- non-crystalline In-Zn oxide of metal composition In:Zn = 2:1, In atom (bonded to 5 O at 2.06 to 2.24 Å) (the higher in coupling of 2 such), pristine, quenched model 8: r2SCAN (remark: such values missed their lab check, which had only other elements; a learned potential made the glass) quadrupole coupling C_Q of ¹¹⁵In 97 MHz, field-gradient asymmetry η 0.01